Task: estimate the DFT-r2SCAN result for the (012) surface of NbW9 (P-1).
Answer: WF 4.77 eV

Task: estimate the DFT-PBEsol result for a tetragonal PtIr2Er(111) slab (P4/mmm, No. 123).
Answer: WF 4.31 eV

Task: estimate the DFT-r2SCAN result for an orthorhombic NiCo(111) slab (Pmma, No. 51).
Answer: WF 4.76 eV

Task: estimate the DFT-r2SCAN result for an orthorhombic V5B6(111) slab (Cmmm, No. 65).
Answer: WF 4.64 eV

Q: What does DFT-PBEsol give for the (312) surface of Ti6IrGa (Pm-3)?
A: The WF is 3.70 eV.

Q: What does DFT-r2SCAN give for the (041) surface of ZrNi2RuBe2 (Cmmm) (no spin)?
A: The WF is 4.33 eV.

Task: estimate the DFT-r2SCAN result for a tetragonal Pd8Mg2P(112) slab (P4/mmm, No. 123).
Answer: WF 4.69 eV

Q: What does DFT-r2SCAN give for the (301) surface of Zr3P (Pnma)?
A: The WF is 3.43 eV.